DFT results

Compound & Symmetry & System & Theory & Remark & Computed band gap [eV] & lab value \\
\hline
CdSiAsP & I212121 & - & evGW@r²SCAN & - & 1.75 & - \\
orthorhombic IrTi3O & No. 63 & (110) slab, slab thickness = 5.7 Å & HSE06 & - & 0.00 & - \\
Pt3Co & - & (111)-oriented film, ca. 11 Å thick, outermost cobalt exchanged for titanium & r²SCAN & - & 0.00 & - \\
MnZnF4 & P21/c & - & PBEsol+DMFT & not the ground state & 5.30 & - \\
BeK2Rb2As2 & - & (11-20)-oriented film, ~8 Å thick, indexed on the ordered crystal's axes, outermost Be replaced by Fe & HISS & - & 0.83 & - \\
orthorhombic CoAuK2O4 & No. 38 & - & HISS & - & 4.40 & - \\
orthorhombic MgBa3Ge2 & No. 72 & (010) slab, slab thickness = 23.0 Å & HSE12+SOC & - & 0.64 & - \\
BaZn3Ga & I4mm & (100) surface, 4.5 Å film & BEEF-vdW & - & 0.00 & - \\
tetragonal Mo5W4Ta & No. 123 & - & HSE06 & - & 0.00 & - \\
monoclinic Ac4Mg4Ge4I3Br & No. 6 & - & B3PW91 & - & 1.80 & - \\
MoPt2 & Immm & (110) surface, 11.3 Å film & PBEsol & - & 0.00 & - \\
rhombohedral RhHf3S6 & No. 148 & (11-20) slab, slab thickness = 12.1 Å & HSE06 & - & 0.00 & - \\
HfZrNiGeSi & Cm & - & PBEsol & - & 0.00 & - \\
Cs2NaTiCl6 & - & (110) film, about 11 Å thick & PBEsol & - & 0.00 & - \\
tetragonal Al2MnCr & No. 99 & - & HSE06 & - & 0.00 & - \\
orthorhombic ordered RbI1.75Cl0.25 & No. 38 & - & HSE06 & - & 2.82 & - \\
orthorhombic CdCa2Sb2 & No. 62 & (110) slab, slab thickness = 7.7 Å & HSE03 & - & 0.84 & - \\
cubic SnCuRhMg & No. 216 & (110) slab, slab thickness = 8.9 Å & r²SCAN & - & 0.00 & - \\
MgSnP & P4/nmm & (100) surface, 13.1 Å film & r²SCAN+SOC & - & 0.00 & - \\
tetragonal TaTi4N4 & No. 87 & (100) slab, slab thickness = 13.3 Å & HSE06 & - & 0.00 & - \\
trigonal RhRu2 & No. 164 & (10-10) slab, slab thickness = 9.3 Å & LDA & - & 0.00 & - \\
cubic HgPd & No. 198 & (110) slab, slab thickness = 11.0 Å & HSE06 & - & 0.00 & - \\
scheelite-type lutetium orthovanadate & - & - & vdW-DF & - & 2.72 & LuVO4 (I41/amd): band gap = 3.8 eV (single crystal) \\
KHBr2 & I4/mcm & - & AM05 & - & 4.46 & - \\
hexagonal Zn5Au & No. 189 & - & vdW-DF2 & - & 0.00 & - \\
MoScC2 & - & (11-20)-oriented film, ~8 Å thick, indexed on the ordered crystal's axes, outermost Sc replaced by Y & HISS & - & 0.00 & - \\
Ge2PN3 & P21 & - & r²SCAN & - & 1.11 & - \\
tetragonal Hg5Mn2 & No. 127 & - & HSEsol & - & 0.00 & - \\
orthorhombic FeZr5HfAs2 & No. 38 & - & PBEsol+DMFT & - & 0.00 & - \\
Cr2TeO6 & - & (001) film, about 9 Å thick, with S for the outermost O & r²SCAN & doubtful: the gap is so narrow that the bands may be crossed or inverted & 0.11 & - \\
B2 CdTm & - & (110) slab, slab thickness = 5.2 Å & PBEsol & - & 0.00 & - \\
monoclinic SnW2S5Te & No. 8 & two-dimensional structure, 2 ML & vdW-DF-C09 & - & 0.34 & - \\